{"formula": "Ca2MgZn4Al3", "sg": "P-4m2", "case": "neutral Zn vacancy (site 1 of 3), 30-atom cell, from the pure elements", "xc": "DFT-HSE06", "remark": "doubtful: it includes the strain energy of another functional's geometry", "defect formation enthalpy ΔHf [eV]": 0.76}
{"formula": "LiNaO6TeTi", "sg": "R3", "xc": "rMS-RPBEl", "remark": "doubtful: it includes the strain energy of another functional's geometry", "formation enthalpy [eV/atom]": -1.87}
{"formula": "α-rubidium telluride", "sg": "Pnma", "case": "(010) surface, 11.0 Å film", "lab value": "Rb2Te (phase not stated): ionisation energy = 3.7 eV (photoemission threshold)", "xc": "HSE12s+SOC", "valence band maximum below the vacuum level [eV]": 3.45}
{"formula": "LaAg2Al2", "sg": "Fmmm", "xc": "DFT-PBEsol", "theoretical bandgap [eV]": 0.00}
{"formula": "CoFe2Pd3", "sg": "P4/mmm", "case": "(101) surface, 10.3 Å film", "xc": "DFT-PBEsol", "mean density of states in a window of roughly ±0.2 eV centred on EF [states/eV per atom]": 1.089, "spin polarization around the Fermi energy [%]": -76.72, "largest atomic spin magnetic moment [μB]": 3.068}
{"formula": "Pt5GaP", "sg": "P4/mmm", "case": "neutral Pt interstitial, 28-atom cell", "xc": "r2SCAN+SOC", "mean density of states in a window of roughly ±0.4 eV centred on EF [states/eV per atom]": 0.337}
{"formula": "Ga3InP3Sb", "sg": "P3m1", "case": "(11-20) surface, 6.0 Å film", "xc": "DFT-r2SCAN", "mean nearest-neighbour (NN) spacing [Å]": 2.395, "distance between the top and bottom atomic planes of the slab [Å]": 4.868, "minimum interatomic distance [Å]": 2.296}
{"formula": "NbV6Mo2", "sg": "C2/m", "case": "(100) surface, 9.1 Å film", "xc": "rev-vdW-DF2", "mean density of states in a window of roughly ±0.2 eV centred on EF [states/eV per atom]": 1.188}